Calculated properties

compound & space group & system & method & remark & fault energy [mJ/m²] \\
\hline
aluminum arsenide & F$\bar{4}$3m, #216 & antiphase domain boundary on (110), after in-plane rigid-body translation from the ideal structure, hole concentration 2×10²⁰ cm⁻³ & r2SCAN meta-GGA & not checked against measurements & 934 \\